DFT results

[PBEsol on r2SCAN geometries] F/Si(100)-(2×1) (two F per dimer, one on each atom), recoil ejection of SiF from the surface, kick 25° from the outward normal at a random open azimuth to the group SiF as a whole, which has 3 Si-Si bonds to the surface and whose Si lies 1.51 Å below the highest atom, 1.18 nm² cell at 0 K (remark: the same calculation in r2SCAN missed its lab check on differences between elements' cohesive energies): neutral SiF removal energy at frozen geometry = 6.13 eV